Computed values

At the PET-OMat-S (machine-learned potential) level, Na6Al2As3P (Cm) shows a volume of 24 Å³/atom.

At the N12 level, BaTa2O6 (Pbam) shows an elastic Debye temperature of 407.5 K.